Computed values

Hg2AuCu (P4/mmm) was studied in MACE-MPA-0 (machine-learned potential) (remark: doubtful: the cell and its end members may not have kept one structure), where its mixing enthalpy with respect to Pm-3m Au₃Cu and Pm-3m Hg₃Cu equals 5.799 meV atom⁻¹.